Computed values

binary-encounter-Bethe (BEB) theory on G0W0 levels//ωB97X-D3(BJ) predicts that gaseous HfEtCl (name: chloro(ethyl)hafnium) (remark: not checked against measurements; the spin-orbit correction may lower a closed shell slightly too much) has a total cross section for ionization by electron impact at 8 eV of 0.424 Å², a total cross section for ionization by electron impact at 10 eV of 1.30 Å², a total cross section for ionization by electron impact at 12 eV of 2.29 Å², a total cross section for ionization by electron impact at 15 eV of 4.48 Å², a total cross section for ionization by electron impact at 20 eV of 8.07 Å² and a total cross section for ionization by electron impact at 30 eV of 12.4 Å².
binary-encounter-Bethe (BEB) theory on G0W0 levels//ωB97X-D3(BJ) gives gaseous Mo(NtBu)(NMe2) (name: (tert-butylimido)(dimethylamido)molybdenum) (remark: not checked against measurements) a total cross section for ionization by electron impact at 8 eV of 0.213 Å², a total cross section for ionization by electron impact at 10 eV of 1.31 Å², a total cross section for ionization by electron impact at 12 eV of 2.83 Å², a total cross section for ionization by electron impact at 15 eV of 6.09 Å², a total cross section for ionization by electron impact at 20 eV of 12.6 Å² and a total cross section for ionization by electron impact at 30 eV of 21.5 Å².
binary-encounter-Bethe (BEB) theory on G0W0 levels//ωB97X-D3(BJ) predicts that gaseous GaMePh (name: methyl(phenyl)gallium) (remark: not checked against measurements) has a total cross section for ionization by electron impact at 8 eV of 0.132 Å², a total cross section for ionization by electron impact at 10 eV of 0.762 Å², a total cross section for ionization by electron impact at 12 eV of 1.98 Å², a total cross section for ionization by electron impact at 15 eV of 4.40 Å², a total cross section for ionization by electron impact at 20 eV of 9.00 Å² and a total cross section for ionization by electron impact at 30 eV of 15.3 Å².
binary-encounter-Bethe (BEB) theory on Hartree-Fock orbitals with an ωB97M-V threshold gives gaseous FeCp(SiH3)(CO)2 (name: dicarbonyl(cyclopentadienyl)(silyl)iron) (remark: not checked against measurements) a total cross section for ionization by electron impact at 8 eV of 0.00191 Å² and a total cross section for ionization by electron impact at 10 eV of 0.285 Å².